Simulation summary

1. CSbO3 (R-3m, No. 166): r2SCAN+D3(BJ) E_f -1.21 eV per atom